Computed values

CaAuGa (Pnma), (100) surface, ending in Ca over Ca / r²SCAN / work function: 2.6 eV
S4 Sc5 Si1 (I4/m, No. 87), (100) face, terminated by half a layer of ScS, with ScS and ScSi beneath / r²SCAN / work function: 3.1 eV
Al2 Zr3 (P4_2/mnm, No. 136), (100) face, terminated by 2 Al, with Zr beneath / r²SCAN / work function: 4.1 eV
Ga1 Rh1 Y1 (Pnma, No. 62), (001) face, Y-terminated, with Rh beneath / r²SCAN / work function: 3.0 eV
La6Sn3O2 (I4/mmm), (101) surface, ending in La over O / r²SCAN / work function: 2.2 eV
Heusler Ru2MnGe, (111) face, terminated by half a layer of Ru, with Ge beneath / r²SCAN / work function: 4.4 eV
O5 Sr2 Ti2 (P4/mmm, No. 123), (101) face, Sr-terminated, with TiO beneath / r²SCAN / work function: 2.6 eV
Mo1 Nb7 (P4/mmm, No. 123), (100) face, terminated by half a layer of Nb, with Nb3Mo beneath / r²SCAN / work function: 3.5 eV
Ag1 Au2 Cu1 Mg2 Sc2 (P-4m2, No. 115), (001) face, AgAu-terminated, with ScMg beneath / r²SCAN / work function: 4.3 eV
Sc2Pt4GaAl (P-3m1), (0001) surface, ending in half a plane of Pt over Sc, Pt and Al / r²SCAN / work function: 3.8 eV
kappa-Co3AlC (Pm-3m, No. 221), (110) face, terminated by 2 Co, with CoAlC beneath / r²SCAN / work function: 4.2 eV
N2 Si1 Ti4 (Cmcm, No. 63), (100) face, N2 Si1 Ti4-terminated, with N2 Si1 Ti4 beneath / r²SCAN / work function: 3.4 eV
NdNi4Cd (F-43m), (111) surface, ending in Ni over Nd / r²SCAN / work function: 3.5 eV
terbium dialuminide (Fd-3m, No. 227), (111) face, terminated by half a layer of Tb, with Al beneath / r²SCAN / work function: 3.5 eV
FeB-type YbCu, (100) face, Cu-terminated, with Yb beneath / r²SCAN / work function: 3.7 eV
Sn3BiAs4 (Cmmm), (010) surface, ending in SnBiAs2 over Sn2As2 / r2SCAN+rVV10 / work function: 4.3 eV
Ca10 F1 Si6 (I-42m, No. 121), (101) face, Si-terminated, with Ca and Ca beneath / r²SCAN / work function: 3.2 eV
Ca4MgRh (C2/c), (110) surface, ending in Mg over Ca / r²SCAN / work function: 3.0 eV
Au1 Ga5 Sc3 (P-62m, No. 189), (11-21) face, terminated by 2 Ga, with 2 Sc beneath / r²SCAN / work function: 4.2 eV
Ag1 Er1 Pb1 (P-62m, No. 189), (10-10) face, terminated by half a layer of Ag1 Er1 Pb1, with Ag beneath / r²SCAN / work function: 3.7 eV
MnPd7P2 (I4/mmm), (103) surface, ending in half a plane of Pd over Pd and Pd / r²SCAN / work function: 4.5 eV
La1 Zn4 (Cmcm, No. 63), (001) face, LaZn2-terminated, with 2 Zn beneath / r²SCAN / work function: 3.1 eV
S1 Sb4 Y5 (I4/m, No. 87), (100) face, YSb-terminated, with Sb beneath / r2SCAN+rVV10 / work function: 3.9 eV
Ca5 In4 Mg1 (P4/mmm, No. 123), (001) face, Ca-terminated, with In, Ca, In, Ca and In beneath / r²SCAN / work function: 2.8 eV
Fe1 Ga2 Zr6 (P-62m, No. 189), (11-20) face, terminated by 2 Zr, with FeGa2 beneath / r²SCAN / work function: 3.4 eV
Al2 C1 Ta3 (P4_132, No. 213), (111) face, Al-terminated, with Ta3C beneath / r²SCAN / work function: 4.1 eV
La1 Pt2 Sr1 (Amm2, No. 38), (011) face, terminated by half a layer of La, with Sr beneath / r²SCAN / work function: 2.7 eV
Mg2 Th1 (Fd-3m, No. 227), (111) face, Th-terminated, with Mg beneath / r²SCAN / work function: 3.5 eV
P2 S1 Se3 Y6 (C2/m, No. 12), (100) face, YPSe-terminated, with Y beneath / r²SCAN / work function: 2.8 eV
Cr1 Ga1 O6 Pt1 (P4_2nm, No. 102), (001) face, CrO2-terminated, with PtO2 beneath / r²SCAN / work function: 6.1 eV
Al3 Ca2 Ni1 (P6_3/mmc, No. 194), (10-11) face, Ca-terminated, with Ca and 2 Al beneath / r²SCAN / work function: 2.2 eV
Ta11Ru (Immm), (001) surface, ending in Ta3Ru over 3 Ta / r²SCAN / work function: 4.5 eV